DFT results

GGA-PBEsol predicts that orthorhombic intermetallic AgPt [Pmmn, No. 59] (superlattice with 2/2 periodicity) has a mean distance from Ag to its 12 nearest neighbours of 2.821 Å.